{"formula": "monoclinic AlNaSe₂", "sg": "C2/c, #15", "case": "(001)-plane biaxial strain: -1.6%", "xc": "PET-OMat-S+D3(BJ) (machine-learned potential)", "remark": "doubtful: it relaxed to a cell whose proportions differ from the given one's by over 8%", "volume [Å³/atom]": 22.6}
{"formula": "Zr4TiGa", "sg": "P4/mmm", "xc": "PET-OMat-S (machine-learned potential)", "elastic constant C44 [GPa]": 44.86, "Poisson's ratio (Hill average)": 0.371, "longitudinal speed of sound in a polycrystal [km/s]": 4.437, "transverse speed of sound in a polycrystal [km/s]": 2.007, "elastic Debye temperature [K]": 244.6}
{"formula": "tetragonal PdNiTi₂", "sg": "P4mm, #99", "xc": "r2SCAN", "formation energy [eV/atom]": -0.40}
{"formula": "cubic Rh₃Cr", "sg": "Pm3̄m, #221", "xc": "WC", "computed band gap [eV]": 0.00}
{"formula": "orthorhombic TaCo₂Si₂", "sg": "Fmmm, #69", "xc": "SCAN", "density of states within about 0.4 eV of the Fermi level [states/eV per atom]": 0.442}
{"formula": "tetragonal Mo₂LaSi₂N", "sg": "I4/mmm, #139", "xc": "HSE06", "volume [Å³/atom]": 16.7}
{"formula": "orthorhombic magnesium orthogermanate", "sg": "Fddd, #70", "xc": "PET-OMat-S (machine-learned potential)", "shear modulus (Hill average) [GPa]": 52.72, "Young's modulus (Hill average) [GPa]": 135.7, "energy relative to the Fd-3m structure [meV/atom]": 96.28, "Poisson's ratio (Hill average)": 0.287, "longitudinal speed of sound in a polycrystal [km/s]": 6.794, "transverse speed of sound in a polycrystal [km/s]": 3.716, "experimental value": "Mg2GeO4 (olivine structure, Pnma): longitudinal speed of sound = 7.4 km/s (polycrystal, bulk density 3.97 g/cm3), transverse speed of sound = 4.16 km/s (polycrystal, bulk density 4.038 g/cm3); Mg2GeO4 (spinel, Fd-3m): shear modulus = 110 GPa (single crystal, 298 K)"}
{"formula": "L10 PtCo", "sg": "P4/mmm, #123", "xc": "BEEF-vdW", "remark": "without LO-TO splitting", "highest zone-center phonon [cm-1]": 204}
{"formula": "trigonal CuLaMgP₂", "sg": "P3m1, #156", "case": "(112̄0) in-plane biaxial strain of -2.4%, no out-of-plane cell relaxation", "xc": "HSE06", "computed band gap [eV]": 1.06}
{"formula": "tetragonal Si₄CGe₃", "sg": "P4̄m2, #115", "xc": "PET-OMat-S (machine-learned potential)", "lowest optical phonon at the zone centre (negative if imaginary) [cm⁻¹]": 85.15}
{"formula": "tetragonal ordered AlP₀.₄As₀.₄Sb₀.₂", "sg": "I4̄m2, #119", "xc": "GFN1-xTB (tight binding)", "volume [Å³/atom]": 22.2}
{"formula": "TiSn3Se8", "sg": "P2/m", "xc": "r²SCAN+D3(BJ)", "shortest distance from Se to its first shell of neighbours [Å]": 2.591, "longest distance from Se to its first shell of neighbours [Å]": 2.740}